First-principles data

a-InGaZnO4 (cooling rate 270 K/ps), In atom (bonded to 5 O and 1 H; to 6 O without the defect; 1.98 Å from the defect) at an O vacancy holding two H (charge 0; as two H on metals; the missing O was bonded to 2 In and 2 Ga; nearest metals Ga at 1.8 Å, In at 2.1 Å, Ga at 2.4 Å, In at 2.5 Å and In at 3.6 Å)
functional: DFT-r2SCAN
remark: not checked against measurements; a learned potential made the glass; with the core hole its sign may differ
ΔEB(In 1s, initial state) with respect to the pristine-film In average: 0.08 eV
defect-induced initial-state shift in the In 1s binding energy of the same atom: 0.54 eV